{"compound": "monoclinic Mn2HfMg3N6", "space_group": "C2/m", "method": "r2SCAN meta-GGA", "remark": "not the ground state; doubtful", "mean electron mass [electron masses]": 0.52}
{"compound": "trigonal ZrHf2SiC4", "space_group": "P3m1", "method": "HSE06 hybrid DFT", "mean electron mass [electron masses]": 0.68}
{"compound": "monoclinic VNb3O10", "space_group": "Pm", "method": "r2SCAN+D3(BJ)", "mean electron mass [electron masses]": 2.19}
{"compound": "monoclinic Sn3MgO4", "space_group": "C2/m", "system": "nanosheet, 2 layers", "method": "r2SCAN meta-GGA", "mean electron mass [electron masses]": 0.88}
{"compound": "Cs2CdF4", "space_group": "I4/mmm", "method": "HSE06 hybrid DFT", "mean electron mass [electron masses]": 0.47}
{"compound": "triclinic Hg2Zn2MgSe2Te3", "space_group": "P1", "method": "r2SCAN meta-GGA", "mean electron mass [electron masses]": 0.08}
{"compound": "trigonal PbLa2I2", "space_group": "P-3m1", "system": "nanosheet, 1 layer", "method": "r2SCAN+rVV10", "mean electron mass [electron masses]": 0.29}
{"compound": "monoclinic WLuN3", "space_group": "C2/c", "method": "r2SCAN meta-GGA", "mean electron mass [electron masses]": 1.40}
{"compound": "monoclinic Au2Y2Sr2Se3S3", "space_group": "Pm", "method": "r2SCAN meta-GGA", "mean electron mass [electron masses]": 0.44}
{"compound": "monoclinic Pb2SrTe2Se", "space_group": "C2/m", "method": "DFT (PBEsol)", "mean electron mass [electron masses]": 0.18}
{"compound": "monoclinic SnHgCu2SeS3", "space_group": "Cm", "method": "HSE06 hybrid DFT", "mean electron mass [electron masses]": 0.10}
{"compound": "monoclinic Ga3YLa2N6", "space_group": "C2", "method": "vdW-DF", "mean electron mass [electron masses]": 0.95}
{"compound": "monoclinic ordered Cd0.5Hg0.5Te", "space_group": "P21/c", "system": "nanosheet, 1 layer", "method": "rVV10", "mean electron mass [electron masses]": 0.12}
{"compound": "orthorhombic ZnCaSrAs2", "space_group": "Cmc21", "method": "DFT (PBEsol)", "mean electron mass [electron masses]": 0.29}
{"compound": "Cs2Rb2AgAuP2", "space_group": "C2", "method": "EV93", "mean electron mass [electron masses]": 0.50}
{"compound": "In8Ga4Sb5P7", "space_group": "C2", "method": "r2SCAN+rVV10", "mean electron mass [electron masses]": 0.05}
{"compound": "Sb2TaVO8", "space_group": "Cm", "method": "MS0", "mean electron mass [electron masses]": 2.23}
{"compound": "CdBr2", "space_group": "P63mc", "system": "sheet, 4 layers", "method": "mTASK", "mean electron mass [electron masses]": 0.47}
{"compound": "rhombohedral CsHSe", "space_group": "R3m", "method": "DFT (PBEsol)", "mean electron mass [electron masses]": 0.32}
{"compound": "tetragonal InK4Br5", "space_group": "I4/m", "method": "DFT (PBEsol)", "mean electron mass [electron masses]": 0.49}
{"compound": "monoclinic ordered Hf0.8Zr0.2Se2", "space_group": "C2/m", "method": "DFT-LDA", "remark": "doubtful: the gap is so narrow that the bands may be inverted", "mean electron mass [electron masses]": 0.42}
{"compound": "In2Ga4Te3S3", "space_group": "Cm", "method": "rVV10", "mean electron mass [electron masses]": 0.16}
{"compound": "tetragonal CuCs2BrCl6", "space_group": "I4/mmm", "method": "DFT-LDA", "mean electron mass [electron masses]": 0.30}
{"compound": "monoclinic PtSn2S6", "space_group": "C2/m", "method": "DFT-LDA", "mean electron mass [electron masses]": 0.43}
{"compound": "As2Se3", "space_group": "P-3m1", "system": "sheet, 3 layers", "method": "LDA (VWN)", "mean electron mass [electron masses]": 0.09}
{"compound": "orthorhombic MgCaSe2", "space_group": "Amm2", "method": "DFT (PBEsol)", "mean electron mass [electron masses]": 0.25}
{"compound": "trigonal ZrGe2O6", "space_group": "P-31m", "method": "r2SCAN+rVV10", "remark": "doubtful", "mean electron mass [electron masses]": 0.89}
{"compound": "K4Pd2Te3Se", "space_group": "Cm", "method": "SCAN+rVV10", "mean electron mass [electron masses]": 0.53}
{"compound": "tetragonal MgBa2S2I2", "space_group": "I4/mmm", "method": "TM", "mean electron mass [electron masses]": 0.51}
{"compound": "monoclinic La2C2N4ClF", "space_group": "Pm", "method": "r2SCAN meta-GGA", "remark": "doubtful", "mean electron mass [electron masses]": 2.30}
{"compound": "GaNbO4", "space_group": "I41md", "method": "r2SCAN meta-GGA", "mean electron mass [electron masses]": 1.16}
{"compound": "AlInB8P6Sb4", "space_group": "Pm", "method": "r2SCAN meta-GGA", "remark": "doubtful", "mean electron mass [electron masses]": 0.36}